crystal  symmetry  method  remark  min. optical phonon freq. at Γ (imag. as negative) [cm^-1]
W2MoCrN4  P-6m2  PBEsol  -  80.31
MgOsO4  Cmmm  PBEsol  -  -178.9
La2PtAl6Si4  R-3m  PBEsol  -  53.53
La2Pd6B  P-3m1  PBEsol  -  66.13
Ta3W2Mo2  P-1  PET-MAD-S 1.6 (machine-learned potential)  -  103.4
Ta3W2Ru  P4/mmm  PET-OMAD-S (machine-learned potential)  -  76.98
Hf2ZnIn  P4/mmm  LDA  -  82.02
LaY2ScIn4  R-3m  PBEsol  -  56.93
BaGdO3  R-3c  r²SCAN  -  -34.94
Mn3Fe3Ni4  P4/mmm  PBEsol  doubtful  75.67
TiBi4  P4/mcc  PET-OMat-S (machine-learned potential)  doubtful: it relaxed to a cell whose proportions differ from the given one's by over 8%  35.34
ordered Cd0.6Zn0.4Te  Cm  PBEsol  -  33.44
CoNiCu4  Cm  MACE-MPA-0 (machine-learned potential)  -  105.5
Au6CuIn2  P4_2/mnm  PET-OMat-S (machine-learned potential)  -  31.90
Nb5V  C2/m  PET-MAD-S 1.6 (machine-learned potential)  -  104.9
CaPd4Sn2  I4/mcm  PET-OMat-S (machine-learned potential)  -  31.51